{"formula": "F on O's site in amorphous In-Zn oxide (In:Zn = 1:3)", "xc": "DD-PBE0", "remark": "a learned potential made the glass; not checked against measurements; the sites that gave a value needn't be typical", "site-to-site standard deviation of the oxygen vacancy filling energy (from ½F2, charge 0 → +1, E_F at the conduction band minimum) [eV]": 0.31}
{"formula": "amorphous indium zinc oxide (1:5 In:Zn) with one O replaced by F", "xc": "HSE06", "remark": "a learned potential made the glass; not checked against measurements; the sites that gave a value needn't be typical", "site-to-site standard deviation of the oxygen vacancy filling energy (from ½F2, charge 0 → +1, E_F at the conduction band minimum) [eV]": 0.34}
{"formula": "amorphous indium zinc oxide (1:2 In:Zn) with one O replaced by F", "xc": "r2SCAN", "remark": "a learned potential made the glass; not checked against measurements", "site-to-site standard deviation of the oxygen vacancy filling energy (from ½F2, charge +2 → +1, E_F at the conduction band minimum) [eV]": 0.79}
{"formula": "Cl_O defect in melt-quenched amorphous InGaZnO4 (quench rate: 270 K/ps)", "xc": "r2SCAN", "remark": "a learned potential made the glass; not checked against measurements", "site-to-site standard deviation of the oxygen vacancy filling energy (from ½Cl2, charge 0 → +1, E_F at the conduction band minimum) [eV]": 0.63, "site-to-site standard deviation of the oxygen vacancy filling energy (from ½Cl2, charge +2 → +1, E_F at the conduction band minimum) [eV]": 1.09}
{"formula": "Cl occupying the oxygen site in amorphous 3:1:1 In-Ga-Zn oxide", "xc": "DD-PBE0", "remark": "a learned potential made the glass; not checked against measurements", "site-to-site standard deviation of the oxygen vacancy filling energy (from ½Cl2, charge 0 → +1, E_F at the conduction band minimum) [eV]": 0.55, "site-to-site standard deviation of the oxygen vacancy filling energy (from ½Cl2, charge +2 → +1, E_F at the conduction band minimum) [eV]": 0.64}